Task: estimate the r²SCAN-D4/SMD//B3LYP-D4 with 12 explicit outer waters result for the aqueous equilibrium [Ag(C2H8N2)(H2O)2]⁺ ⇌ [Ag(C2H8N2)(OH)] + H2O + H⁺ (ligand, in any protonation state: ethylenediamine) (remark: the same calculation in ωB97M-V/SMD missed its lab check; the method's mean absolute error on like measurements is 2.6 log units).
Answer: −log₁₀ K_a (T = 25 °C) 7.1

Task: estimate the HISS result for oxygen vacancy with 2 incorporated hydrogen atoms near the interface of amorphous HfO2 on amorphous SiO2 (1.2 Å into the amorphous HfO2 from interface 1) (remark: one site in one model; a metastable level in HSE06; the passivant doesn't stay bonded at the defect; the same calculation in HSE06 missed its lab check).
Answer: E(+4/+3) − E_V, with E_V of amorphous HfO2 4.63 eV and E(+3/+2) − E_V, with E_V of amorphous HfO2 2.01 eV

Task: estimate the harmonic transition-state theory on optB88-vdW//rev-vdW-DF2 result for the reaction CF2C(O)CHC(CF)O* → CC(O)CHC(CF2)O* + F* on Al/Cu-terminated θ-CuAl2(101) (remark: the same calculation in rev-vdW-DF2 missed its lab check on barriers).
Answer: log10(k_f/s⁻¹) at 200 °C 11.8, log10(k_f/s⁻¹) at 300 °C 11.9, log10(k_f/s⁻¹) at 400 °C 12.0 and log10 k_b (s⁻¹ per site, unit coverages) at 300 °C -8.9

Q: What does HSE06 give for Zn on Ga's site next to a vacancy of N in wurtzite GaN (P63mc) (net spin 0 μB at charge +2 and 1 μB at charge +1) (remark: one charge is never the lowest (negative U))?
A: The (2+/+) thermodynamic transition level above the valence band edge is 0.98 eV and the (2+/+) thermodynamic transition level below the conduction band edge is 2.23 eV.

Task: estimate the HSE06 result for Ni on Ti's site in anatase TiO2 (I41/amd) (charge -2, spin 1, about D2d symmetry, nucleus: Ni with 6 O at 2.01 to 2.09 Å, part of the defect and with the most spin).
Answer: net spin within the atom's Voronoi cell 1.739 electrons, s-orbital spin population in the atom's PAW sphere 0.003 electrons, net p-electron spin within the atom's projector augmented-wave sphere 0.001 electrons and atomic d spin population ρ_d (PAW sphere) 1.721 electrons

Task: estimate the HSE06 result for N on O's site next to S on O's site in wurtzite ZnO (P63mc) (charge 0, spin 1/2, about Cs symmetry, nucleus: Zn with 3 O at 1.96 to 1.99 Å and 1 N at 1.97 Å, 1.97 Å from the atom with the most spin, mean of 2 alike).
Answer: C_Q(⁶⁷Zn) 6.21 MHz, EFG asymmetry (V_xx − V_yy)/V_zz 0.50, net spin within the atom's Voronoi cell 0.028 electrons, s-orbital spin population in the atom's PAW sphere -0.001 electrons, net p-electron spin within the atom's projector augmented-wave sphere 0.006 electrons and atomic d spin population ρ_d (PAW sphere) 0.022 electrons

Q: What does r²SCAN+rVV10 on r²SCAN geometries give for cleavage fracture on (010) planes in zirconium oxide (ZrO2) (#14) (baddeleyite structure, axes a < b < c, β = 99°, cut between atomic planes 0.08 Å apart, with O outermost on both sides) (remark: not checked against measurements)?
A: The unrelaxed work of separation (both surfaces combined) is 6.28 J/m² and the critical stress σ_c for rigid cleavage, estimated at the r²SCAN peak-stress opening is 43.8 GPa.

Q: What does PBEsol give for Ga diffusing interstitially in cubic indium(III) phosphide (#216) (path: the lowest for long-range travel, charge +3)?
A: The migration barrier is 1.37 eV.

Task: estimate the PBEsol result for the band of the Mo-O stretch of O bonded to Mo and W (one mode per cell) at the reacting site after the step MoOCl4 → MoOCl3* + Cl* on clean W(110) (1.1 nm² cell) (remark: such values missed their lab check in r2SCAN+rVV10; the product may have lower forms).
Answer: harmonic wavenumber 469 cm^-1

Q: What does r²SCAN on r²SCAN+rVV10 geometries give for intact adsorbed SiCl4 on AlN(0001) surface with three F atoms per four surface Al atoms (coverage 1.00 per nm²) (remark: the slab has an unscreened polarization field; at best metastable, as a reacted form is lower; a bond of the surface opens)?
A: The adsorbate-induced vacuum level shift relative to the adsorbate-free surface is 0.25 eV.

Task: estimate the transition-state theory with Eckart tunneling on r²SCAN-D4//ωB97X-D3(BJ) result for the reaction Rh(acac) + HF → RhH(acac)F in the gas phase (acac: acetylacetonate) (remark: the same calculation in ωB97M-V missed its lab check on rates; a ground state's spin is unsure; needs a change of spin, so may be far slower; another path, which needs no crossing of spins, may set the rate; may be far slower at low pressure).
Answer: log10(k_∞/cm³ molecule⁻¹ s⁻¹) at 100 °C on the singlet surface -9.3, log10(k_∞/cm³ molecule⁻¹ s⁻¹) at 200 °C on the singlet surface -9.2, log10(k_∞/cm³ molecule⁻¹ s⁻¹) at 300 °C on the singlet surface -9.3 and log10(k_∞/cm³ molecule⁻¹ s⁻¹) at 400 °C on the singlet surface -9.5

Q: What does HISS + transition-state theory with r²SCAN prefactors give for amorphous indium gallium magnesium oxide (In:Ga:Mg = 1:1:1 in atomic ratio) with interstitial hydrogen (154-atom sample no. 5) (remark: a learned potential made the glass; the activation energy is too high, to judge by measurements on In-Ga-Zn oxides)?
A: The log₁₀(D / cm² s⁻¹) in charge state +1 at 100 °C is -27.6, the log₁₀(D / cm² s⁻¹) in charge state +1 at 200 °C is -21.7, the log₁₀(D / cm² s⁻¹) in charge state +1 at 300 °C is -17.9 and the log₁₀(D / cm² s⁻¹) in charge state +1 at 400 °C is -15.2.

Task: estimate the HSE06 on r²SCAN geometries result for an O atom (bonded to 1 In and 3 Zn; 3.44 Å from the defect) at an O vacancy (charge +2; the missing O was bonded to 2 In and 2 Zn; nearest metals In at 2.4 Å, In at 2.4 Å, Zn at 2.6 Å, Zn at 3.4 Å and Zn at 3.5 Å) in In-Ga-Zn oxide (amorphous, 2:1:3 metal atomic ratio) (remark: such values missed their lab check; a learned potential made the glass).
Answer: oxygen-17 quadrupolar coupling C_Q 3.24 MHz

Q: What does HSE06 on r²SCAN+rVV10 geometries give for 2H-MoTe2 (P63/mmc) with N on 6.25% of the Te sites (1.6×10²¹ cm⁻³) (bulk layered crystal, periodic array of neutral dopants, at the undoped r2SCAN+rVV10 lattice, no spin-orbit coupling) (remark: not checked against measurements)?
A: The v_VB/v_VB,0 after unfolding, at the one-hole-per-dopant energy is 0.91, the percentage of spectral weight left in the unfolded valence band at the level reached if each dopant contributed one hole is 58 %, the N share of the valence band at the Fermi level for one hole per dopant is 0.4 % and the share of the band on the replaced atom before doping, valence band, at the level that one hole per dopant would reach is 1.2 %.

Task: estimate the binary-encounter-Bethe (BEB) theory on G0W0 levels//ωB97X-D3(BJ) result for gaseous Sn(NH2)4 (name: tetraamidotin) (remark: not checked against measurements).
Answer: electron energy at the peak of the ionisation cross section 73 eV

Task: estimate the RPBE//rev-vdW-DF2 result for SiH3Cl adsorbed on Ni/Si-terminated NiSi(111) precovered with 1.9 dmap per nm² (1.54 nm² cell, dmap: 1-dimethylamino-2-propoxide) (remark: the same calculation in rev-vdW-DF2 missed its lab check on clean surfaces; the layer has a lower arrangement that the search missed; the clean surface's cell may differ in width; it binds differently on the clean surface).
Answer: change in adsorption energy relative to the clean surface (positive = weaker binding) 0.22 eV

Q: What does r²SCAN+rVV10 give for the reaction Si-C + HCl → Si-Cl + H-C of one molecule with one Si-C bond in hydrogen-free silicon oxycarbide glass with 9 atomic percent carbon (simulated as Si42C10O64) (at one 1.88 Å bond picked for a low product, with the attacked Si bonded to 3 O and 1 C, and the leaving C to 4 Si at angles of 108°, 110° and 128° to the bond, with the molecule beside it, before it reacts) (remark: the glass is a bond-switching model)?
A: The d(Si–C) between the attacked and leaving atoms is 1.88 Å, the distance from the molecule-derived Cl to the attacked Si site is 4.64 Å, the distance d(Cl–H) between the molecule's Cl and the H being transferred is 1.29 Å and the C···H distance (leaving atom to transferred atom) is 4.62 Å.

Task: estimate the optB88-vdW//rev-vdW-DF2 result for the reaction H2O* → OH* + H* on Rh(211) precovered with 1.7 (MeCp) per nm² (1.78 nm² cell) (remark: the same calculation in rev-vdW-DF2 missed its lab check on clean surfaces' barriers; the layer rearranges into a lower form than its reference; the layer has a lower arrangement that the search missed; counts from the reactant's rearranged layer).
Answer: E_a from the adsorbed reactant 0.64 eV

Task: estimate the r²SCAN+rVV10 result for a shorted capacitor of wurtzite Zn0.67Mg0.33O (0001) between Al-ended CoAl(001) electrodes (8 cation planes thick, ordered alloy with zigzag chains of the rarer cation, CsCl-type CoAl strained to fit the film, single domain, at the interface that the polarization points toward) (remark: not checked against measurements; an interface reacted; the film reconstructed here).
Answer: interplanar distance from the film's interfacial cation layer to the nearest electrode plane 2.57 Å, intralayer buckling of the electrode's 1st layer 0.32 Å, electrode Bader charge (half nearest the interface) 4.52 e/nm², mean O Bader charge (outermost O sites of the film) -1.51 e and signed distance from the film's outermost cation plane to its outermost oxygen atom (outward positive) 1.31 Å

Q: What does r²SCAN+rVV10//rev-vdW-DF2 give for the reaction MoBr4(g) + NH3(g) → MoN(s) + 1/2 Br2(g) + 3 HBr(g) (remark: this method missed its lab check, putting depositions too far uphill)?
A: The E_elec(products) − E_elec(reactants) is 1.57 eV, the ΔG_rxn (200 °C, each gas at 1 bar) is 0.54 eV, the ΔG_rxn (300 °C, each gas at 1 bar) is 0.40 eV and the ΔG_rxn (400 °C, each gas at 1 bar) is 0.25 eV.

Task: estimate the r²SCAN ΔSCF on r²SCAN+rVV10 geometries result for a C atom (in C5H13O2Si; bonded to 3 H and O; one of 2 alike) of the adsorbed product of the step O-H* + Si(nPr)(OMe)3 → O-Si(nPr)(OMe)2* + MeOH on hydroxylated monoclinic HfO2(-111), with 2.3 terminal OH and 2.3 bridging OH per nm² (coverage 0.76 per nm²) (remark: not checked against measurements; the product may have lower forms).
Answer: core-level C 1s binding-energy shift (relative to C bonded to 3 H and O in gaseous Si(nPr)(OMe)3, a mean over 3 such atoms) -0.88 eV, initial-state part of the C 1s shift (relative to C bonded to 3 H and O in gaseous Si(nPr)(OMe)3, a mean over 3 such atoms) 0.37 eV and final-state (screening) part of the C 1s shift (relative to C bonded to 3 H and O in gaseous Si(nPr)(OMe)3, a mean over 3 such atoms) -1.25 eV

Q: What does HSE06 give for a Ge vacancy near the GeO2/Ge(001) interface (7.9 Å into the Ge from interface 1, at a site bonded to 4 Ge) (remark: one site in one model)?
A: The total spin moment in charge state +1 is 1 Bohr magnetons, the closest Ge–Ge distance across the vacancy at charge +1 is 3.21 Å and the maximum Hirshfeld spin moment on a single atom (Ge), charge state +1 is 0.35 Bohr magnetons.

Q: What does PBEsol on r²SCAN geometries give for dissolved Al in HfB2 (P6/mmm) (rich limits set by the pure elements or spontaneous vacancies, ignoring other compounds) (remark: the same calculation in r2SCAN missed its lab check; may not be converged with the cell's size; this route is in doubt)?
A: The activation energy for Hf-vacancy-mediated diffusion at equilibrium under Hf-rich conditions, referenced to the most stable site is 11.93 eV and the activation energy for Hf-vacancy-mediated diffusion at equilibrium under B-rich conditions, referenced to the most stable site is 7.46 eV.

Q: What does HSE06 on HSE06+D3(BJ) geometries give for an O atom (bonded to 3 Hf at 1.98 to 2.20 Å; 2.4 Å from the defect's centre; 2.6 Å into the amorphous HfO2 from the interface) at an O dangling bond (backed by three Hf) (charge -1; 1.6 Å into the amorphous HfO2 from the interface) in a stack of a-HfO2-coated WS2 monolayer (remark: one small model of the interface)?
A: The IAO atomic charge of oxygen in the electronic ground state is -0.76 e.

Task: estimate the RPBE at r²SCAN's lattice result for an Al-for-Sc substitution in C-type scandium(III) oxide (charge +1, C1 symmetry, atom: the defect's Al, with 5 O as neighbours).
Answer: highest single-atom vibrational wavenumber with all other atoms frozen 393 cm^-1

Task: estimate the r²SCAN+rVV10 on r²SCAN geometries result for one impact of a neutral 75 eV Ar atom on clean Cu(111) (incident along the normal, aimed at a point 0.1 Å from the middle of the widest gap between the top atoms, on a line that passes 1.36 Å from Cu at the top and 1.47 Å from Cu at the top, slab at 0 K, at the moment of the greatest force on the projectile) (remark: not checked against measurements; one trajectory, not a mean).
Answer: potential energy U, with U = 0 for the slab at rest and the projectile infinitely far away 35.92 eV

Q: What does r²SCAN with HSE06 band edges give for a Nb-for-Sr substitution in tausonite (strontium titanium oxide) (in the growth that favours it most, with chemical potentials relative to the elements of -0.19 eV for Nb and -2.83 eV for Sr) (remark: not checked against measurements)?
A: The formation energy E_f of the defect with charge +3 for a Fermi level at the top of the valence band is -7.55 eV, the formation energy E_f of the defect with charge +2 for a Fermi level at the top of the valence band is -4.62 eV and the defect formation enthalpy with the Fermi energy at midgap is -2.55 eV.

Task: estimate the collision-limit rate theory on ωB97M-V//ωB97X-D3(BJ) result for gas-phase ligand exchange between TiHBr3 and AlH3 to form TiH2Br2 and AlH2Br (remark: not checked against measurements; no saddle was found, and the real rate may be far lower; the pair may be trapped as a complex).
Answer: base-10 logarithm of an upper limit to the limiting high-pressure rate constant k_∞ in cm³ molecule⁻¹ s⁻¹ at 100 °C -12.1, base-10 logarithm of an upper limit to the limiting high-pressure rate constant k_∞ in cm³ molecule⁻¹ s⁻¹ at 200 °C -11.2, base-10 logarithm of an upper limit to the limiting high-pressure rate constant k_∞ in cm³ molecule⁻¹ s⁻¹ at 300 °C -10.6 and base-10 logarithm of an upper limit to the limiting high-pressure rate constant k_∞ in cm³ molecule⁻¹ s⁻¹ at 400 °C -10.1

Task: estimate the PBEsol + non-self-consistent spin-orbit coupling on rescaled r²SCAN geometries result for tantalum heminitride (Ta2N) (#164) (remark: not checked against measurements).
Answer: bulk ballistic G/A along [1-210] (T = 300 K) 0.655 ×10¹⁵ S/m²

Q: What does HSE06 on r²SCAN geometries give for an O atom (bonded to 2 Ga and 1 Zn; 3.02 Å from the defect) at an O vacancy (charge 0; the missing O was bonded to 2 Ga and 2 Zn; nearest metals Ga at 1.5 Å, Zn at 1.6 Å, Zn at 2.3 Å, Ga at 2.7 Å and Ga at 3.5 Å) in In-Ga-Zn oxide (amorphous, 1:3:6 metal atomic ratio) (remark: such values missed their lab check; a learned potential made the glass)?
A: The oxygen-17 quadrupolar coupling C_Q is 5.78 MHz.

Task: estimate the r2SCAN result for Bi-for-Ta substitution in amorphous Ta4N5 (mean over sites) (remark: not checked against measurements; a learned potential made the glass).
Answer: E_f of the substitutional defect relative to bulk Bi and bulk Ta 4.36 eV

Q: What does optB88-vdW//rev-vdW-DF2 give for CH3OH adsorbed on Ru(10-15) precovered with 1.2 dmbd per nm² (1.69 nm² cell, dmbd: 2,3-dimethylbutadiene) (remark: the same calculation in rev-vdW-DF2 missed its lab check on clean surfaces)?
A: The E_ads (negative if bound) is -0.99 eV.